According to anisotropic Eliashberg theory in r2SCAN, Ni5InAl4 (P4/mmm) has a superconducting transition temperature from anisotropic Eliashberg theory in r2SCAN, including any correction for spin-orbit coupling of 0.0 K.